Calculated properties

crystal; space group; case; method; remark; overall reaction energy per atom removed [eV]
fluorinated beta-Ga2O3(010), 11.6 F/nm²; -; reaction Ga* + 3 F* + 3 HCl(g) → Ga vacancy + GaCl3(g) + 3 HF(g) at a top Ga atom (originally bonded to 3 F and 2 O), 1.37 nm² slab cell; RPBE//r²SCAN+rVV10; "r2SCAN+rVV10 missed its lab check on which materials etch; the surface is metastable, as it has a lower form"; 1.13
(110) MgF2; -; reaction Mg* + 2 F* + 2 Ga(NMe2)3(g) → Mg vacancy + Mg(NMe2)2(g) + 2 GaF(NMe2)2(g) at a top Mg atom (originally bonded to 5 F), 1.58 nm² slab cell; HSE06-D3(BJ)//r²SCAN+rVV10; r2SCAN+rVV10 missed its lab check on which materials etch; 7.36
AlF3 (bulk); R-3c; etch reaction AlF3(s) + H2(g) → AlHF2(g) + HF(g); rev-vdW-DF2//r²SCAN+rVV10; only r2SCAN+rVV10 has a lab check's verdict; 4.35
(100) HfF4; -; reaction Hf* + 4 F* + 2 CH3COOH(g) → Hf vacancy + HfF2(CH3COO)2(g) + 2 HF(g) at a top Hf atom (originally bonded to 6 F), 1.52 nm² slab cell; HSE06-D3(BJ)//r²SCAN+rVV10; r2SCAN+rVV10 missed its lab check on which materials etch; 3.33
Cl-covered monoclinic HfO2(-111), 9.2 Cl atoms/nm²; -; reaction Hf* + 4 Cl* + 3 HI(g) → Hf vacancy + HfClI3(g) + 3 HCl(g) at a top Hf atom (originally bonded to 4 O and 3 Cl), 1.31 nm² slab cell; ωB97M-V//r²SCAN+rVV10; "r2SCAN+rVV10 missed its lab check on which materials etch; includes the strain of a crowded layer; may include a rearrangement of the surface"; 2.23
NiCl2 (bulk); R-3m; etch reaction NiCl2(s) + H2O(g) → NiCl(OH)(g) + HCl(g); rev-vdW-DF2//r²SCAN+rVV10; only r2SCAN+rVV10 has a lab check's verdict; 2.74
amorphous-state ZrF4; -; reaction Zr* + 4 F* + 2 CH4(g) → Zr vacancy + ZrF2(CH3)2(g) + 2 HF(g) at a top Zr atom (originally bonded to 6 F), 1.39 nm² slab cell; RPBE//r²SCAN+rVV10; "r2SCAN+rVV10 missed its lab check on which materials etch; one site of one small amorphous model"; 6.08
(100) HfF4 with one additional HfF4 unit; -; reaction Hf* + 4 F* + 2 PMe3(g) → HfF4(PMe3)2(g) at the added Hf atom (originally bonded to 6 F), 1.52 nm² slab cell; r²SCAN+rVV10; not checked against measurements; 0.34